Simulation summary

According to r2SCAN meta-GGA, ordered Ba$_{0.5}$Ca$_{2.5}$Mg$_{2}$ [P4/mmm] has a colour parameter L* of 82, a CIELAB a* (+ red, − green) of 3, a CIE b* of 5 and a CIELAB chroma C* of 5.
According to r2SCAN meta-GGA, P1 Se1 Th1 [P4/nmm] has a colour parameter L* of 57, a CIELAB a* (+ red, − green) of 0.00, a CIE b* of -9 and a CIELAB chroma C* of 9.
At the r2SCAN meta-GGA level, ordered HfGe$_{0.5}$Si$_{0.5}$ [Amm2] shows a colour parameter L* of 75, a CIELAB a* (+ red, − green) of 1, a CIE b* of 1 and a CIELAB chroma C* of 1.
At the r2SCAN meta-GGA level, Mo2 Pt2 Rh5 [C2/m] shows a colour parameter L* of 88, a CIELAB a* (+ red, − green) of 0.00, a CIE b* of 1 and a CIELAB chroma C* of 1.
At the r2SCAN+rVV10 level, Mn1 S1 Te1 [P3m1] shows a colour parameter L* of 74, a CIELAB a* (+ red, − green) of -2, a CIE b* of 4 and a CIELAB chroma C* of 5.
According to r2SCAN meta-GGA, Cu1 Ni1 Pd6 [P4/mmm] has a colour parameter L* of 87, a CIELAB a* (+ red, − green) of 1, a CIE b* of 4 and a CIELAB chroma C* of 4.
According to r2SCAN meta-GGA, Al1 Au1 Zr2 [I4/mmm] has a colour parameter L* of 72, a CIELAB a* (+ red, − green) of 3, a CIE b* of -2 and a CIELAB chroma C* of 4.
At the r2SCAN meta-GGA level, H1 Pa1 Rh3 [Pm-3m] shows a colour parameter L* of 71, a CIELAB a* (+ red, − green) of -2, a CIE b* of -5 and a CIELAB chroma C* of 5.